First-principles data

r2SCAN with HSE06 band edges gives a Zr<sub>5</sub>Si<sub>3</sub> contact on CdZnTe<sub>2</sub>(001) (remark: this method failed a lab check: a barrier's change between two contacts on one III–V crystal; this method failed a lab check: a barrier's change between two nitrides or other such compounds on Si or Ge) an electron barrier of 0.741 eV and a hole barrier of 0.736 eV.

r2SCAN+rVV10 with HSE06 band edges predicts that the tetragonal PdHg(111)/defect chalcopyrite ZnAl<sub>2</sub>Te<sub>4</sub>(100) contact (remark: this method failed a lab check: a barrier's change between two metals on one substrate) has an electron barrier of 1.45 eV and a hole barrier of 0.745 eV.

r2SCAN+rVV10 with HSE06 band edges predicts that cubic CdTe(100) with a pyrite-type RuTe<sub>2</sub>(100) overlayer has a valence offset (film less substrate) of 0.282 eV and a conduction offset (film less substrate) of -0.308 eV.

r2SCAN+rVV10 gives Pnma BaI2(101) on R-3c Al2O3(01-12) a work of separation of 0.537 J/m², a shortest distance across of 2.66 Å and an interface dipole of -0.345 eV.

r2SCAN+rVV10 predicts that the rhombohedral SrCN<sub>2</sub>(01-12)/orthorhombic Sb<sub>2</sub>Se<sub>3</sub>(100) interface, fit 2 has a work of separation of 0.264 J/m², a shortest distance across of 2.43 Å and an interface dipole of -0.809 eV.

r2SCAN+rVV10 with HSE06 band edges predicts that tetragonal CuGaSe<sub>2</sub>(110) with a γ-AgI(110) overlayer has a valence offset (film less substrate) of -0.439 eV and a conduction offset (film less substrate) of 0.473 eV.

r2SCAN+rVV10 gives Im-3m W(111) on R-3m Th3N4(0001) (remark: this method failed a lab check: work of separation) a work of separation of 2.54 J/m².

r2SCAN+rVV10 with HSE06 band edges predicts that the orthorhombic Co<sub>2</sub>Si(100)/rhombohedral BaNiF<sub>6</sub>(10-10) contact (remark: this method failed a lab check: a barrier's change between two metals on one substrate) has an electron barrier of 0.505 eV and a hole barrier of 3.48 eV.

r2SCAN+rVV10 with HSE06 band edges predicts that R-3m RbNdS2(10-11) on I-42d CuInS2(110) (remark: 4f levels left out) has a valence offset (film less substrate) of -0.901 eV and a conduction offset (film less substrate) of 0.986 eV.

r2SCAN+rVV10 gives the hexagonal Yb<sub>3</sub>Si<sub>5</sub>(10-10)/cubic FeSi(100) interface (remark: this method failed a lab check: work of separation) a work of separation of 2.94 J/m².

r2SCAN+rVV10 gives F-43m ScAuSn(110) on I-42d CuInS2(110) a work of separation of 1.45 J/m², a shortest distance across of 2.43 Å and an interface dipole of -0.595 eV.

r2SCAN+rVV10 gives the monoclinic Ti<sub>8</sub>Se<sub>3</sub>(20-1)/fcc Au(110) interface a work of separation of 3.97 J/m², a shortest distance across of 2.61 Å and a contact potential of -1.53 eV.

r2SCAN+rVV10 with HSE06 band edges predicts that hexagonal SrAgP(0001) with a trigonal Se(10-10) overlayer has a valence offset (film less substrate) of -0.384 eV and a conduction offset (film less substrate) of 0.248 eV.

r2SCAN+rVV10 predicts that Pm-3m NdZn(100) on Fm-3m Co(100), fit 4 has a work of separation of 3.48 J/m², a shortest distance across of 2.45 Å and a contact potential of -0.411 eV.

r2SCAN+rVV10 with HSE06 band edges gives rhombohedral Al<sub>2</sub>O<sub>3</sub>(11-23) with an orthorhombic Ca<sub>2</sub>Sn(001) overlayer, fit 2 a valence offset (film less substrate) of 5.34 eV and a conduction offset (film less substrate) of -2.48 eV.

r2SCAN meta-GGA predicts that W<sub>3</sub>Ir in contact with a-SiO<sub>2</sub> (remark: a learned potential made the glass) has an effective work function of 4.34 eV, a work function of the parted electrode of 4.51 eV and a unrelaxed work of separation of 1.44 J/m².